compound; symmetry; method; remark; maximum zone-center phonon frequency (no LO-TO splitting) [cm^-1]
Hg2SnPbAs4; I-42m; SevenNet-0 (machine-learned potential); without LO-TO splitting; 191